Calculated properties

According to rev-vdW-DF2, the band of the O-H stretch of OH bonded to Si (3 modes per cell) at the reacting site before the step O-H* + SiPh(OMe)3 → O-SiPh(OMe)2* + MeOH on α-cristobalite SiO2(101) with 4.9 single silanols per nm² (1.6 nm² cell) (remark: such values missed their lab check in r2SCAN+rVV10) has an intensity-weighted mean harmonic frequency of 3622 cm⁻¹.

At the RPBE at r2SCAN's lattice level, substitutional sulfur on the carbon site adjacent to substitutional nitrogen on the carbon site in 4H-silicon carbide [P6_3mc, hexagonal] (4H polytype, charge +1, Cs symmetry, local vibrational mode: the 2nd highest of 2, in a phonon gap) (remark: its lab check passed, but had no case like this) shows a harmonic wavenumber for a supercell of 96 lattice sites with single-k-point sampling of 637 cm⁻¹.

At the RPBE at r2SCAN's lattice level, hydrogen in an interstitial position adjacent to substitutional scandium on the hafnium site in ordered Hf0.5Zr0.5O2 [Pc, monoclinic] (polar orthorhombic phase, Hf and Zr in alternate (001) planes, charge +1, C1 symmetry, local vibrational mode: the 3rd highest of 3, a bend or wag of H across its bond to O) (remark: may lie within the host's longitudinal optical band) shows a mode frequency (harmonic) of 809 cm⁻¹.

At the HSE06 at r2SCAN's lattice level, Ba on Hf's site next to N on O's site in monoclinic HfO2 [P21/c] (charge -1, at a 3-fold site of O, C1 symmetry, local vibrational mode: the only one, mainly a stretch of O-N) (remark: its lab check passed, but had no case like this) shows a mode frequency (harmonic) of 946 cm⁻¹.

According to HSE06-D3(BJ), the band of the antisymmetric N-H stretch of weakly hydrogen-bonded NH2 bonded to Al (6 modes per cell) at the reacting site before the step N-H* + HfCl4 → N-HfCl3* + HCl on AlN(10-10) passivated with one NH2 group on every outermost Al and one H atom on every outermost N (in-plane cell area of 0.9 nm²) has an intensity-weighted mean harmonic frequency of 3605 cm⁻¹.

According to DFT-PBEsol, the band of the As-S stretch of S bonded to As and two Ga (mixed with the symmetric Ga-S stretch of S bonded to As and two Ga; one mode per cell) on GaAs(100)-(2×2), ending in As-S pairs (1.3 nm² cell) has a harmonic normal-mode frequency of 304 cm⁻¹.

According to DFT-PBEsol, the band of the symmetric C-H stretch of CH3 bonded to Al (2 modes per cell) at the reacting site after the step Si-H* + AlMe3 → Si-AlMe2* + CH4 on dimerized Si(100) slab (2×1 reconstruction, one terminal H per dimer atom) (in-plane cell area of 1.2 nm²) (remark: the product may have lower forms) has an intensity-weighted mean harmonic frequency of 2934 cm⁻¹.

At the DFT-r2SCAN level, hydrogen in an interstitial position adjacent to fluorine in an interstitial position in InGaZnO4 (IGZO) [P2/m, monoclinic] (Ga and Zn ordered in rows, charge 0, C1 symmetry, local vibrational mode: the 6th highest of 6) (remark: its lab check passed, but had no case like this) shows a mode frequency (harmonic) of 756 cm⁻¹, a harmonic wavenumber with deuterium substituted for the hydrogen atom of the defect of 710 cm⁻¹ and a harmonic wavenumber after ¹⁶O → ¹⁸O isotopic substitution of one oxygen atom 0.97 Å from the defect's hydrogen of 726 cm⁻¹.

According to rev-vdW-DF2, the band of the umbrella of CH3 bonded to N (3 modes per cell) at the reacting site after the step N-H* + Hf(NEtMe)4 → N-Hf(NEtMe)3* + HNEtMe on β-Si3N4(0001) with 6.0 NH2 and 6.0 NH per nm² (1.5 nm² cell) (remark: such values missed their lab check in r2SCAN+rVV10; the product may have lower forms) has an intensity-weighted mean harmonic frequency of 1394 cm⁻¹.

At the ωB97X-D3(BJ) level, gaseous RuOI2 (name: diiodooxoruthenium) (remark: a ground state's spin is unsure) shows a harmonic vibrational frequency of mode 1 of 6 (ascending order) of 59 cm⁻¹, a harmonic vibrational frequency of mode 2 of 6 (ascending order) of 111 cm⁻¹, a harmonic vibrational frequency of mode 3 of 6 (ascending order) of 177 cm⁻¹, a harmonic vibrational frequency of mode 4 of 6 (ascending order) of 230 cm⁻¹, a harmonic vibrational frequency of mode 5 of 6 (ascending order) of 299 cm⁻¹ and a harmonic vibrational frequency of mode 6 of 6 (ascending order) of 1090 cm⁻¹.

According to rev-vdW-DF2, the band of the bend of GeH bonded to three Ge (4 modes per cell) at the reacting site after the step GeH4(g) → GeH3* + H* (at two bonded surface atoms (bare Ge and bare Ge)) on otherwise H-covered Ge(110) (1.4 nm² cell) (remark: the product may have lower forms) has an intensity-weighted mean harmonic frequency of 542 cm⁻¹.

According to DFT-PBEsol, the band of the symmetric Ge-H stretch of GeH3 bonded to Si (one mode per cell) at the reacting site after the step GeH4(g) → GeH3* + H* (at the two atoms of one dimer (bare Si and bare Si)) on clean Si0.5Ge0.5(001)-2×1 (in-plane cell area of 2.5 nm²) (remark: the product may have lower forms) has a harmonic normal-mode frequency of 2060 cm⁻¹.